Calculated properties

PuIr3B2 (No. 191)
functional: r²SCAN
electronic DOS at the Fermi energy: 0.32 per eV per atom

Hf4Fe2In3Sn2 (No. 10)
functional: r²SCAN
electronic DOS at the Fermi energy: 0.33 per eV per atom

MnSiON (No. 29)
functional: r²SCAN
electronic DOS at the Fermi energy: 0.033 per eV per atom

LaZr3 (No. 123)
functional: r²SCAN
electronic DOS at the Fermi energy: 1.29 per eV per atom

PtAg2Zn5 (No. 139)
functional: r²SCAN
electronic DOS at the Fermi energy: 0.25 per eV per atom

Mn2Ga5 (No. 127)
functional: r²SCAN
electronic DOS at the Fermi energy: 0.35 per eV per atom

LaNi3Pt2 (No. 65)
functional: r²SCAN
electronic DOS at the Fermi energy: 0.64 per eV per atom

NbAu4Zn3 (P4/mmm)
functional: r²SCAN
electronic DOS at the Fermi energy: 0.37 per eV per atom

Sr2MgZn4Ge3 (No. 115)
functional: r²SCAN
electronic DOS at the Fermi energy: 0.21 per eV per atom

LaPtAl5 (No. 123)
functional: r²SCAN
electronic DOS at the Fermi energy: 0.38 per eV per atom

YCuSi2 (No. 11)
functional: r²SCAN
electronic DOS at the Fermi energy: 0.16 per eV per atom

LaYRhGe (No. 38)
functional: r²SCAN
electronic DOS at the Fermi energy: 0.64 per eV per atom